Calculated properties

With r2SCAN+rVV10, we obtain for CsLiCdF₄ (P4/mmm, No. 123) (in the unit cell of CsLiCoF₄) a mean electron effective mass of 0.56 m_e.
With PBE, we obtain for ordered PbS₀.₆Te₀.₄ (R3̄m, No. 166) (ε_biax = -0.8% in the (0001) plane) a mean electron effective mass of 0.14 m_e.
With PBE, we obtain for ZnSn₂CdO₄ (P4mm, No. 99) a mean electron effective mass of 0.24 m_e.
Calculations on InGa₅Se₄S₂ (Cm, No. 8) (ε_biax = +1.2% in the (100) plane) with PBE+D3(BJ) yield a mean electron effective mass of 0.13 m_e.
With PBEsol, we obtain for ordered Mg₀.₂Zn₀.₈Se (R3m, No. 160) a mean electron effective mass of 0.10 m_e.
Calculations on Li₂HfMoO₆ (R3, No. 146) with PBE (remark: doubtful) yield a mean electron effective mass of 1.49 m_e.
Calculations on CuSbC₂O₆ (R3̄, No. 148) with PBEsol (remark: doubtful) yield a mean electron effective mass of 1.67 m_e.
With AM05, we obtain for ordered Si₀.₂₅Ge₀.₇₅C (P4̄3m, No. 215) (+2% uniaxial deformation along [001]) a mean electron effective mass of 0.39 m_e.
Calculations on spinel tin(IV) nitride (Fd3̄m, No. 227) with PBE yield a mean electron effective mass of 0.09 m_e.
With LDA, we obtain for a two-dimensional crystal of Ge₂PBr (uniaxial strain of +1.2% parallel to the shortest primitive vector) a mean electron effective mass of 0.17 m_e.
Calculations on MgZnO2 (Cm) (+1.5% uniaxial strain along [100]) with LDA yield a mean electron effective mass of 0.25 m_e.
Calculations on ZnN₄H₈Br₂ (C2/m, No. 12) with r2SCAN yield a mean electron effective mass of 0.59 m_e.